Computed values

r2SCAN+rVV10 gives Se₂TeZr [P2₁/m] an average Bader volume per Zr atom of 13.7 Å3, an average Bader volume per Te atom of 34.3 Å3 and an average Bader volume per Se atom of 27.5 Å3.
r2SCAN+U gives AgMn₇O₁₂ [Im3̄] an average Bader volume per Ag atom of 15.1 Å3, an average Bader volume per Mn atom of 7.7 Å3 and an average Bader volume per O atom of 10.8 Å3.